| crystal | symmetry | system | method | remark | result |
|---|---|---|---|---|---|
| Ti5Zn2Al | I4/mmm | (100) slab, d_slab = 9.9 Å | BEEF-vdW | - | density of states within about 0.2 eV of the Fermi energy 1.269 states/eV per atom |
| Sc6Sn2N | Fm-3m | (111) slab, d_slab = 5.1 Å | LDA | - | workfunction 4.02 eV |
| Zr5TiZn6 | Cmmm | (010) slab, d_slab = 6.9 Å | HSE12 | doubtful | density of states within about 0.2 eV of the Fermi energy 0.510 states/eV per atom |
| Bi2Te2Se | C2/m | - | PET-OMAD-S+D3(BJ) (machine-learned potential) | - | volume 29.8 Å³/atom |